DFT results

CoAlO₃ [R-3, no. 148], keeping the TiAlO₃ lattice | DFT-PBEsol (remark: without LO-TO splitting) | highest Γ-point phonon frequency: 608 cm-1
TlSbF6 [C2/m] | rMGGAC (remark: doubtful) | CBM effective mass: 0.78 m_e
Al4 At4 Se3 Te1 [P1, No. 1] | HSE06+D3(BJ) | cell volume per atom: 31.9 Å^3/atom
Mo1 Ti2 [Cmcm, No. 63] | DFT-HSE06 | theoretical band-gap energy: 0.00 eV
Ba1 Cu1 O4 [P$\bar{1}$, No. 2] | DFT-HSE06 | lattice parameter along the a axis: 4.726 Å | b: 6.211 Å | density ρ: 5.055 g/cm³ | mean NN distance: 1.754 Å | average distance from Cu to its 4 nearest neighbors: 1.833 Å
Y2AlN3 [Immm], +2.4% biaxial strain in the (010) plane, other dimensions held | DFT-r2SCAN | strain energy: 19.77 meV atom⁻¹ | average in-plane stress (tensile positive): 9.556 GPa
ordered Sn$_{0.375}$Ge$_{0.25}$Si$_{0.375}$ [Cm, No. 8] | DFT-PBEsol | ΔE$_f$: 0.11 eV per atom
Au1 In1 Sc2 [P4/mmm, No. 123], P = 1 GPa | DFT-PBEsol | cell volume per atom: 20.1 Å^3/atom
InGaAlN3 [P3m1] | PET-OMAD-S (machine-learned potential) (remark: without LO-TO splitting) | highest Γ-point phonon frequency: 733 cm-1
Mn3 Ni1 [Pm$\bar{3}$m, No. 221] | DFT-PBEsol (remark: doubtful) | density of states N(E) averaged over approximately E$_F$ ± 0.2 eV: 1.340 states/eV per atom | mean Fermi velocity ⟨v$_F$⟩: 2.698 10⁵ m/s | G$_{Hill}$: 161.5 GPa | Hill-averaged Young's modulus: 410.4 GPa | second-order elastic constant C$_{11}$: 432.7 GPa | second-order elastic constant C$_{12}$: 230.7 GPa
Ni3In2Sn [P6/mmm] | SevenNet-0 (machine-learned potential) | G$_{Hill}$: 25.84 GPa | Hill-averaged Young's modulus: 72.01 GPa | second-order elastic constant C$_{11}$: 153.7 GPa | second-order elastic constant C$_{12}$: 106.2 GPa | second-order elastic constant C$_{13}$: 84.93 GPa | second-order elastic constant C$_{33}$: 155.5 GPa
Ga1 La4 Mg3 [R$\bar{3}$m, No. 166] | DFT-PBEsol | density of states N(E) averaged over approximately E$_F$ ± 0.2 eV: 1.002 states/eV per atom | G$_{Hill}$: 22.95 GPa | Hill-averaged Young's modulus: 57.92 GPa | second-order elastic constant C$_{11}$: 82.56 GPa | second-order elastic constant C$_{12}$: 25.06 GPa | second-order elastic constant C$_{13}$: 14.40 GPa
Br6 In1 Li2 Rb1 [R$\bar{3}$, No. 148] | r2SCAN+D3(BJ)-ATM | harmonic average of the effective mass of holes over crystal directions: 1.292 m_e | maximum zone-centre phonon frequency ω$_{max}$ of the modelled cell: 278.8 cm-1
Hf1 Mg2 Zn3 [P4/mmm, No. 123] | DFT-HSE06 (remark: without LO-TO splitting) | highest Γ-point phonon frequency: 230 cm-1
Cu1 Se6 Y3 [P$\bar{1}$, No. 2] | r2SCAN+D3(BJ)-ATM | density of states N(E) averaged over approximately E$_F$ ± 0.2 eV: 0.158 states/eV per atom
BaPtH2 [R-3m] | DFT-PBEsol (remark: doubtful: it relaxed to a cell whose proportions differ from the given one's by over 8%) | bulk modulus: 33 GPa
gadolinium niobate [P2/c, No. 13] | DFT-r2SCAN | magnetization M: 1.17 Bohr magnetons per atom
CsLaLuF7 [Amm2] | SevenNet-0 (machine-learned potential) | cell volume per atom: 19.2 Å^3/atom
Al3 Co1 Ir2 Ti3 [P$\bar{6}$2m, No. 189] | DFT-r2SCAN | lowest zone-centre optic mode frequency (negative when imaginary): 98.55 cm-1
C6 Hf4 Mo1 Nb1 [C2/m, No. 12] | BEEF-vdW | density of states N(E) averaged over approximately E$_F$ ± 0.4 eV: 0.270 states/eV per atom
Co4 Ni1 Pd1 [P2/m, No. 10] | optB88-vdW | density of states N(E) averaged over approximately E$_F$ ± 0.2 eV: 0.916 states/eV per atom | spin polarization near the Fermi level: -66.83 % | largest local spin magnetic moment μ$_{spin}$: 1.678 Bohr magnetons
Ca1 O6 Si1 Te1 [P$\bar{6}$c2, No. 188], uniaxially strained by +4.5% along [0001], zero transverse strain | HSE06+BSE | lowest direct exciton binding energy: 1.170 eV | energy of the lowest optically active exciton: 4.618 eV | refractive index n at 589 nm with electron-hole interaction: 1.884
Cd1 Hg2 Se5 Zn2 [R3m, No. 160], ε$_{biax}$ = +2.4% in the (0001) plane | HISS+SOC | theoretical band-gap energy: 1.02 eV
ramsdellite titania, P = 5 GPa | r2SCAN+rVV10 | theoretical band-gap energy: 3.03 eV; vs experiment: TiO2 (phase not stated) at ambient pressure: band gap 3.2 eV (bulk)
C54 RuAl$_2$, -1.5% uniaxial deformation along [010] | DFT-r2SCAN | cell volume per atom: 13.6 Å^3/atom
MoTi3CN [Amm2] | DFT-r2SCAN | cell volume per atom: 12.5 Å^3/atom
Bi1 K2 S3 Se1 Y1 [Pm, No. 6] | r2SCAN+rVV10 | ΔE$_f$: -1.60 eV per atom
Cu1 Mo6 Pt1 [Pm$\bar{3}$, No. 200] | EAM (force field) | bulk modulus: 225 GPa
fluorite-type platinum dialuminide [Fm$\bar{3}$m, No. 225], uniaxially strained by +2.4% along [111], zero transverse strain | TPSS | density of states N(E) averaged over approximately E$_F$ ± 0.2 eV: 0.398 states/eV per atom | mean Fermi velocity ⟨v$_F$⟩: 9.899 10⁵ m/s | strain energy: 6.066 meV atom⁻¹ | uniaxial stress (+ tensile, − compressive): 4.531 GPa
N2 Sc1 Y1 [Cmmm, No. 65] | PET-OMAD-S (machine-learned potential) | cell volume per atom: 12.8 Å^3/atom
Ir2 Mg3 Pd1 [Cmmm, No. 65] | DFT (LDA) (remark: doubtful: it includes the strain energy of another functional's geometry) | ΔE$_f$: -0.38 eV per atom
Cd1 Se1 Te3 Zn3 [Pmm2, No. 25] | DFT-PBEsol | cell volume per atom: 27.8 Å^3/atom